Within HSE06, on the structure from r²SCAN, chromium orthovanadate-III is found to have an ε∞ of 4.64.

Within HSE06 hybrid DFT, BaSr3Ti4O12 in No. 123 is found to have an ε∞ of 5.15, a wavenumber of the lowest optical phonon at the Γ point of -148 cm^-1 and a highest zone-centre vibrational frequency including the LO shift of 790 cm^-1.

Within HSE06 hybrid DFT, Sr3Al2O6 (tristrontium aluminate) in No. 139 is found to have an ε∞ of 3.29, a wavenumber of the lowest optical phonon at the Γ point of 99 cm^-1 and a highest zone-centre vibrational frequency including the LO shift of 776 cm^-1.

Within r2SCAN meta-GGA, stannite silver zinc tin sulfide is found to have an ε∞ of 6.93.

Within PBE0, ZnHfO3 in R-3c is found to have an ε∞ of 4.07, a wavenumber of the lowest optical phonon at the Γ point of -39 cm^-1 and a highest zone-centre vibrational frequency including the LO shift of 757 cm^-1.

LuGaO3 in No. 185 was studied in r²SCANh, where its ε∞ equals 3.79, its wavenumber of the lowest optical phonon at the Γ point equals 77 cm^-1 and its highest zone-centre vibrational frequency including the LO shift equals 733 cm^-1.

calcite-type scandium borate in No. 167 was studied in r2SCAN meta-GGA, where its ε∞ equals 3.63, its wavenumber of the lowest optical phonon at the Γ point equals 188 cm^-1, its highest zone-centre vibrational frequency including the LO shift equals 1383 cm^-1 and its mean polar phonon frequency equals 274 cm^-1.

Within HSE06 hybrid DFT, BaGa2Sb2O7 in R32 is found to have an ε∞ of 3.20, a wavenumber of the lowest optical phonon at the Γ point of 37 cm^-1 and a highest zone-centre vibrational frequency including the LO shift of 926 cm^-1.

Within r2SCAN meta-GGA, cubic barium tin oxide is found to have an ε∞ of 4.35, a wavenumber of the lowest optical phonon at the Γ point of 132 cm^-1, a highest zone-centre vibrational frequency including the LO shift of 710 cm^-1 and a mean polar phonon frequency of 183 cm^-1. In the lab, BaSnO3 (Pm-3m) shows an electronic permittivity of 3.3 (single crystal, 298 K, flux-grown).

BiMnVO5 in No. 2 was studied in HSE06, on the structure from r²SCAN+U, where its ε∞ equals 4.52.

Within r²SCANh, MgHgGe2P4 in No. 82 is found to have an ε∞ of 9.94, a wavenumber of the lowest optical phonon at the Γ point of 63 cm^-1 and a highest zone-centre vibrational frequency including the LO shift of 410 cm^-1.

ZnAlON in No. 26 was studied in r²SCANh, where its ε∞ equals 4.00, its wavenumber of the lowest optical phonon at the Γ point equals 109 cm^-1 and its highest zone-centre vibrational frequency including the LO shift equals 917 cm^-1.

MgHfO3 (magnesium hafnate) in No. 148 was studied in PBE0, where its ε∞ equals 3.55, its wavenumber of the lowest optical phonon at the Γ point equals 132 cm^-1 and its highest zone-centre vibrational frequency including the LO shift equals 723 cm^-1.

Hf15SiO32 in No. 1 was studied in r2SCAN meta-GGA, where its ε∞ equals 4.46, its wavenumber of the lowest optical phonon at the Γ point equals 77 cm^-1, its highest zone-centre vibrational frequency including the LO shift equals 826 cm^-1 and its mean polar phonon frequency equals 260 cm^-1.

Within r²SCAN0, SrCd3O4 in No. 65 is found to have an ε∞ of 4.35, a wavenumber of the lowest optical phonon at the Γ point of 92 cm^-1 and a highest zone-centre vibrational frequency including the LO shift of 512 cm^-1.

Ga2AlN3 in No. 44 was studied in r²SCANh, where its ε∞ equals 4.81, its wavenumber of the lowest optical phonon at the Γ point equals 183 cm^-1 and its highest zone-centre vibrational frequency including the LO shift equals 829 cm^-1.